Computed values

one-shot HSE06 on r2SCAN+rVV10 orbitals and geometries predicts that an unsupported (201) nanosheet comprising 5 cationic layers of antipolar Pbca-Hf0.5Zr0.5O2 (Miller indices referred to a 10.0 × 5.2 × 5.1 Å cell, alternating Hf and Zr planes, clean surface) (remark: not checked against measurements; it may have no barrier to the lower form; only metastable; the k-mesh can miss a band edge) has an ionisation energy I measured to the upper of the slab's two vacuum levels of 7.05 eV, a surface ionization potential on the side where the vacuum level lies lower of 6.72 eV, an electron affinity χ on the side with the higher vacuum level of 2.23 eV, an electron affinity of the surface with the lower vacuum level of 1.89 eV and a calculated VBM–CBM gap (counting any surface states) of 4.83 eV. r2SCAN+rVV10 gives an unsupported (100) nanosheet comprising 8 cationic layers of t-HfO2 (P42/nmc) (hkl in the 3.6 × 3.6 × 5.2 Å cell setting, 3 HCl/37 Å² adsorbed on each face) (remark: not checked against measurements; some molecules are loosely bound and turn easily; sensitive to the arrangement of H; the k-mesh can miss a band edge) an ionisation energy I (mean of top and bottom faces) of 7.81 eV, an electron affinity E_vac − E_C (avg. of both sides) of 3.48 eV and a calculated VBM–CBM gap (counting any surface states) of 4.34 eV.